First-principles data

## CrAg20Au15 [Pmm2]
DFT (r2SCAN) results
remark: the magnetic order is undecided
largest atomic moment: 3.90 μB
magnetisation: 0.08 T
size of the spin polarisation at Fermi level: 4 %
lead of parallel spins over the best other order: 4 meV per magnetic atom

## Co3In7 [Im-3m, cubic]
DFT (r2SCAN) results
largest atomic moment: 1.45 μB
magnetisation: 0.00 T
size of the spin polarisation at Fermi level: 0.00 %
lead of parallel spins over the best other order: -53 meV per magnetic atom

## pyrochlore cerium zirconate
DFT (r2SCAN) results
remark: the magnetic order is undecided
largest atomic moment: 0.93 μB
magnetisation: 0.15 T
lead of parallel spins over the best other order: 0.0 meV per magnetic atom

## Al3MgSc5 [P63/mcm, hexagonal]
DFT (r2SCAN) results
remark: the magnetic order is undecided
largest atomic moment: 0.21 μB
magnetisation: 0.08 T
size of the spin polarisation at Fermi level: 49 %
lead of parallel spins over the best other order: 1 meV per magnetic atom

## B6Co20Ga3 [Fm-3m, cubic]
DFT (r2SCAN) results
largest atomic moment: 1.56 μB
magnetisation: 0.97 T
size of the spin polarisation at Fermi level: 48 %
lead of parallel spins over the best other order: 52 meV per magnetic atom

## Al18Co8FeMn9 [C2/m, monoclinic]
DFT (PBEsol) results
remark: the magnetic order is undecided
largest atomic moment: 2.00 μB
magnetisation: 0.46 T
size of the spin polarisation at Fermi level: 22 %
lead of parallel spins over the best other order: 2 meV per magnetic atom

## La5O12W2 [C2/m, monoclinic]
DFT (r2SCAN) results
remark: the magnetic order is undecided
largest atomic moment: 0.16 μB
magnetisation: 0.00 T
lead of parallel spins over the best other order: 0.0 meV per magnetic atom

## LuCrO4 [I41/amd]
r²SCAN+U results
largest atomic moment: 0.81 μB
magnetisation: 0.15 T
lead of parallel spins over the best other order: 6 meV per magnetic atom